Task: estimate the HSE06 on r2SCAN geometries result for a Zn atom (neighbours O at 1.90, 1.92 and 1.94 Å; nearest metal In at 2.64 Å; 3.81 Å from the defect) at an O vacancy (charge +1; the missing O was bonded to 3 In and 1 Zn; nearest metals In at 2.3 Å, In at 2.4 Å, Zn at 2.5 Å, In at 2.8 Å and Ga at 3.0 Å) in amorphous oxide with a metal composition of In:Ga:Zn = 2:1:3 (remark: not checked against measurements; a learned potential made the glass; the isotropic part lacks core polarization; this form is never the stable one in HSE06).
Answer: ⁶⁷Zn Fermi contact coupling constant 30.4 MHz, ⁶⁷Zn hyperfine tensor eigenvalue closest to zero 17.3 MHz, intermediate-magnitude principal value of the ⁶⁷Zn hyperfine tensor 23.3 MHz and principal ⁶⁷Zn hyperfine coupling constant of largest magnitude 50.5 MHz

Task: estimate the r2SCAN result for a Ga atom (bonded to 4 O; to 5 O without the defect; 3.53 Å from the defect) at an O vacancy holding one H (charge -1; as H on metal; the missing O was bonded to 3 Ga; nearest metals Ga at 1.5 Å, Ga at 1.7 Å, Ga at 2.2 Å, Ga at 2.9 Å and Ga at 3.4 Å) in amorphous-phase Ga2O3 (remark: not checked against measurements; a learned potential made the glass; metals trap two of the electrons, and in HSE06 such forms are almost never as stable as charge +1; includes a lasting rearrangement of the glass; without the cell's charged background, about 0.2 eV higher per unit of positive charge; with the core hole its sign may differ).
Answer: ΔE_B(Ga 1s, initial state) with respect to the pristine-film Ga average -0.39 eV and Ga 1s binding energy shift in the initial-state approximation, relative to the same atom without the defect -0.13 eV

Q: What does RPBE give for Si at the [1-210](10-12) STGB in hcp Ru (tilt axis [1-210], boundary plane (10-12)) (0.69 nm² per solute atom) (remark: only its sign in r2SCAN was checked against measurements)?
A: The Rice-Wang strengthening energy per solute atom (positive = strengthening, negative = embrittling), solute left at its as-cleaved site is 0.06 eV.

Q: What does r2SCAN + SOC + Boltzmann transport with a constant mean free path give for moncheite (PtTe2) (crystal structure from r2SCAN) (remark: the same calculation in r2SCAN missed its lab check; without dispersion, so weakly bound layers or chains may lie too far apart)?
A: The apparent carrier conc. n_Hall at 295 K (from magnitude of avg. R_H) is 0.625 ×10²² cm⁻³ and the μ_H(295 K) per nm of mean free path is 4.17 cm² V⁻¹ s⁻¹.

Task: estimate the LDA result for single-layer In2Se3 (α-In2Se3 prototype) (uniform polarization reversal at fixed lattice) (remark: not checked against measurements).
Answer: switching barrier 37.84 meV per 5-atom cell

Task: estimate the RPBE ΔSCF on r2SCAN+rVV10 geometries result for a C atom (bonded to 3 H and O) of intact adsorbed SiMe3(OMe) on bare TiN(100) (coverage 0.86 per nm²) (remark: its lab check passed, but had no case like this; the hole is probably overscreened in this small cell).
Answer: C 1s BE (vs. E_F, one-point calibration to experiment) 287.59 eV

Task: estimate the rev-vdW-DF2 result for the reaction CH3C(CH2)O* → CH3CO* + CH2* on Mo(110) (remark: not checked against measurements).
Answer: ΔE_rxn (species adsorbed separately) -0.19 eV

Q: What does PBEsol give for an anatase cell of 8 TiO2 units with 1 Nd and 1 Ta occupying Ti positions (most stable ordering identified (P1), optimized at zero stress, undistorted anatase axes labeled so that a ≤ b, single-domain state at 0 K and fixed strain) (remark: the same calculation in r2SCAN+rVV10 missed its lab check; the cell is polar, so this may be a frozen ferroelectric's response)?
A: The ΔD/(ε_0 ΔE) along a between E = ±1 MV/cm is 51.6, the electric-field-induced polarisation at 1 MV/cm along the stiffer of the ±a directions is 4.41 μC cm⁻², the ESD at 1 MV/cm along a (stiffer bias polarity) is 2.16 J/cm³, the a-axis polarisation induced by a field of 1 MV/cm in the more polarisable sense is 4.56 μC cm⁻² and the a-axis stored energy density U at 1 MV/cm for the softer polarity is 2.29 J/cm³.

Task: estimate the r2SCAN+rVV10 result for a shorted capacitor of tetragonal (P4mm) BaTiO3 (001) between VN(001) electrodes (17 cation planes thick, ending in TiO2, rock-salt VN strained to fit the film, abrupt single-domain model) (remark: not checked against measurements).
Answer: principal strain ε_min of the electrode constrained to the film lattice (negative if compressive) -3.2 % and first principal strain ε_1 of the electrode lattice-matched to the film (tension positive) -3.2 %

Q: What does harmonic transition-state theory on RPBE//rev-vdW-DF2 give for the reaction SiH4* → SiH3* + H* on Si-terminated C54-TiSi2(111) precovered with 4.4 CH3CH(CH3)O per nm² (1.36 nm² cell) (remark: the layer has a lower arrangement that the search missed; the surface itself rearranges; counts from the reactant's rearranged layer; the top may be too high, as its layer is in a higher form than the reactant's; the search may have missed a lower arrangement of the layer)?
A: The log10 of the reactive uptake coefficient at 300 °C, excluding site blocking by the layer is -17.1.

Task: estimate the HSE06 result for Si dangling bond with two Si and one O back bonds near the Si(001)/HfO2 interface (0.5 Å beneath the top (001) surface of Si in contact with HfO2, interface 1) (remark: one site in one model).
Answer: total spin magnetisation in charge state +1 0.00 μ_B, shortest bond length of the Si atom, to O, charge state +1 1.616 Å and IAO-based partial atomic charge on Si at total charge +1 0.83 e

Task: estimate the r2SCAN on rescaled PBEsol geometries result for a substrate-free layer, 0.2 nm thick, parallel to the (110) plane of CoAl (Pm-3m, No. 221) (1-atom-thick layer) (remark: this method missed its lab check on elements' work functions).
Answer: work function 4.35 eV

Task: estimate the optB88-vdW//rev-vdW-DF2 result for the reaction CH3CHCH* → CH3CCH* + H* on Rh(111) (remark: not checked against measurements).
Answer: ΔE_rxn (species adsorbed separately) -0.41 eV

Q: What does r2SCAN ΔSCF give for the metal atom (of those within 4 Å) whose 1s level changes most at an O vacancy (charge +2) in low-density non-crystalline InGaZnO4 (mass density 4.75 g/cm³) (remark: not checked against measurements; a learned potential made the glass; without the cell's charged background, about 0.2 eV higher per unit of positive charge; some sites aren't minima in HSE06; some sites include a lasting rearrangement of the glass)?
A: The mean shift in In 3d core-electron binding energy (ΔCEBE) across 12 sites where the atom is indium, measured from that element's average in the defect-free film is 0.66 eV, the lowest In 3d binding energy shift among 12 In sites with respect to the In average in the defect-free film is 0.04 eV, the highest In 3d core-level shift among 12 In sites, relative to the mean In 3d binding energy of the defect-free film is 1.08 eV, the average In 3d chemical shift for indium bonded to 4 O (9 sites, relative to the mean indium binding energy in the defect-free film) is 0.64 eV and the average In 3d chemical shift for indium bonded to 5 O (3 sites, relative to the mean indium binding energy in the defect-free film) is 0.70 eV.

Task: estimate the r2SCAN + T-matrix and Boltzmann transport result for a Sb_P center in zinc-blende BP (F-43m, No. 216) (with 1 × 10²⁰ cm⁻³ of charge-neutral defects) (remark: this method missed its lab check).
Answer: κ_L (300 K, defect mass perturbation only) 149 W m-1 K-1 and lattice thermal conductivity at room temperature with defect scattering from force-constant changes only 399 W m-1 K-1

Task: estimate the HSE06-D3(BJ)//r2SCAN+rVV10 result for the etch step (*N)SiF3 + HF(g) → *NH + SiF4(g) (HF breaking the last Si-N back bond; once the site has reacted with 2 HF) on Si3N4 (amorphous, surface F: 4.3 nm⁻², surface NH: 4.3 nm⁻²) (Si site, reactant r(Si-F) = 1.57, 1.58, 1.58 Å and r(Si-N) = 1.67 Å, rupture of the 1.67 Å bond, A_cell = 1.16 nm²) (remark: one patch of a glass that a learned potential made; one site of one small amorphous model; the surface is metastable, as it has a lower form).
Answer: calculated initial thin-slab band gap including surface states 5.08 eV, E_HOMO (slab, before reaction, vs. vacuum) -6.86 eV and lowest unoccupied level of the slab relative to the vacuum level before reaction -1.79 eV

Task: estimate the scalar-relativistic r2SCAN result for an isolated pair of neutral Be and Nb atoms (lowest electronic state found).
Answer: energy of the highest occupied orbital at an internuclear distance of 0.35 Å -3.72 eV, energy of the highest occupied orbital at an internuclear distance of 0.4 Å -3.20 eV, energy of the highest occupied orbital at an internuclear distance of 0.45 Å -4.53 eV, energy of the highest occupied orbital at an internuclear distance of 0.5 Å -4.55 eV, energy of the highest occupied orbital at an internuclear distance of 0.6 Å -3.98 eV and energy of the highest occupied orbital at an internuclear distance of 0.7 Å -3.73 eV

Q: What does PBEsol give for the band of the Ge-H stretch of GeH bonded to three Ge (one mode per cell) at the reacting site after the step O-H* + MoO2Cl2 → O-MoO2Cl* + HCl on (OH + H)/Ge(100)-(2×1) with one pair on every dimer and all pairs oriented alike along the row (1.3 nm² surface cell) (remark: not checked against measurements; the product may have lower forms; rough, from few k-points)?
A: The in-plane infrared intensity I_x + I_y per cell is 3.2 km/mol.

Task: estimate the ωB97X-D3(BJ) result for the oxidative addition reaction Co(CO)2(NO) + CH4 → CoH(CH3)(CO)2(NO) in the gas phase (remark: spin-contaminated).
Answer: ΔS‡(298 K, 1 bar) relative to separated reactants on the singlet surface -142.5 J/(mol K) and vibrational zero-point component of Δ‡H on the singlet PES referenced to the separated reactants -0.1 kJ mol⁻¹

Task: estimate the CCSD(T)//ωB97X-D3(BJ) result for the NiCl(AsH3) + Cl⁻ channel of DEA to gaseous NiCl2(AsH3) (remark: not checked against measurements).
Answer: thermochemical onset at 0 K -0.65 eV

Q: What does r2SCAN ΔSCF on r2SCAN+rVV10 geometries give for a Cl atom (bonded to Si of the surface) of reacted BCl3 (split into BCl2HO (with OH from the slab, with no bond to the surface) and Cl (on Si)) on Si(100)(2×1) with 0.5 ML OH and 0.5 ML H paired on each dimer, with OH confined to one side of the row (adsorbed at a surface density of 0.85 × 10¹⁴ per cm²) (remark: its lab check passed, but had no case like this; other products may be lower)?
A: The Cl 2p3/2 core ionization energy (relative to the vacuum level of the surface with no adsorbate, calibrated using one experimental peak) is 203.62 eV.

Task: estimate the r2SCAN+rVV10//rev-vdW-DF2 result for an adlayer of ScCp on Sc/Si-terminated ScSi(010) (axes c < a < b) (1.16 nm² cell) (remark: not checked against measurements; may be too high, as it was run without spin).
Answer: integral formation energy per adsorbate at 3.4 nm⁻², Sc(s)/CH4(g)/H2(g) references 4.43 eV and integral formation energy per adsorbate at 4.3 nm⁻², Sc(s)/CH4(g)/H2(g) references 4.47 eV

Q: What does HSE06 ΔSCF give for a Si atom (bonded to 1 F at 1.57 Å and 3 O at 1.60 to 1.62 Å; bonded to the added F; 3.7 Å into the amorphous SiO2 from the interface at the Si face (0001) of 4H-SiC) at an O dangling bond (backed by one Si) with F in place of the O (charge 0; 3.3 Å into the amorphous SiO2 from the interface at the Si face (0001) of 4H-SiC) in a stack of SiO2/4H-SiC (polar faces) (remark: atoms' shifts narrowly missed their lab check; one small model of the interface; the frozen core made Si's shifts 12% too large in test molecules; includes this model's interface dipole)?
A: The Si 2p binding energy minus its average over interior sites of the 4H-SiC without the defect is 2.82 eV.

Q: What does LC-ωPBE-D3(BJ)/SMD//B3LYP-D4 give for the cleavage of the Si–O bond by H2SO4 in water for the Si(OSiH3)2F-OSiH3 cluster model of SiO2 (3 additional explicit water molecules, 1 M preassociated etchant, associative pathway) (remark: this method missed its lab check)?
A: The Gibbs energy of activation at 25 °C taken as the largest increase from the reactants or any preceding minimum is 74.5 kJ mol⁻¹ and the common logarithm of the transition-state theory (TST) rate per bond per second with 1 molar pre-associated etchant at 25 °C is -0.3.